DFT results

When a (001)-oriented monoclinic CoTi₂S₄ surface [C2/m, #12] is calculated with r2SCAN, the surface energy per unit area is 0.44 J/m2.